formula  symmetry  system  method  remark  DFT-RPBE H2 dissociation barrier starting from the gas-phase molecule [eV]
tetragonal rhodium zinc arsenide Rh4Zn3As  P4/mmm, No. 123  (100) surface plane  RPBE  on the RhZn side of (100), nearest to Rh  0.07